Calculations on perovskite GdScO3 with vdW-DF2 yield a calculated energy band gap of 2.9 eV.